Compound  Symmetry  Case  Method  Remark  Result
monoclinic BC19N4  Cm, #8  -  r²SCAN+U+rVV10  -  mass per unit volume 2.32 g/cm³; energy relative to competing phases 69 meV atom⁻¹; electronic DOS g(E_F) 0.05 per eV per atom
monoclinic Tl3In3Al2S8  Cc, #9  -  r²SCAN+rVV10  -  mass per unit volume 5.08 g/cm³; energy relative to competing phases 44 meV atom⁻¹; cohesive energy 3.78 eV atom⁻¹
rhombohedral Ag2CoO2  R-3m, #166  (01-18) face, non-spin-polarized  r²SCAN+U+rVV10  -  WF 4.84 eV
tetragonal ScHfAsP  P4/nmm, #129  -  r²SCAN+rVV10  -  E_f -1.49 eV atom⁻¹
tetragonal Ni3Rh2CdGa4Pb  P4/nmm, #129  -  DFT (r2SCAN)  -  magnetic moment per atom 0.00 μ_B/atom
orthorhombic Pb4PtIr3O14  Pmna, #53  -  DFT (r2SCAN)  -  bulk modulus 175 GPa
Ti3Fe2Hg2  I4/mmm  -  DFT (r2SCAN)  the magnetic order is undecided  largest local moment 1.95 μB; magnetic polarization J 0.00 T; absolute DOS spin polarization at E_F 0.00 %
monoclinic HfTi5Cr6C9  Cm, #8  -  DFT (r2SCAN)  -  bulk modulus 188 GPa